First-principles data

compound  space group  functional  result
tetragonal VPt12Ga3  P4/mmm  r2SCAN meta-GGA  elastic modulus c11 334 GPa; elastic modulus c12 197 GPa; elastic modulus c13 196 GPa; elastic modulus c33 331 GPa; elastic modulus c44 93.7 GPa; elastic modulus c66 100 GPa
hexagonal VCr2B6  P6/mmm  r2SCAN meta-GGA  bulk modulus K 250 GPa
BaMg2Ni  Cmcm  r2SCAN meta-GGA  bulk modulus K 30 GPa
cubic FeCo10B3  Fm-3m  r2SCAN meta-GGA  bulk modulus K 224 GPa